Calculated properties

initially clean Cu(111) surface with F at a coverage of 1.5 × 10¹⁴ cm⁻², recoil ejection of Cu from the surface, kick along the outward normal to the Cu atom, which has 9 Cu-Cu and 1 Cu-F bonds to the surface and lies 1.40 Å below the highest atom, 0.66 nm² cell at 0 K, one trajectory after a recoil of 5.706 eV by r²SCAN molecular dynamics (remark: may be off, as the trajectory didn't conserve energy well) => sphere-integrated magnetic moment on the Cu after 121.97 fs 0.00 μB, sphere-integrated magnetic moment on the Cu after 154.66 fs 0.26 μB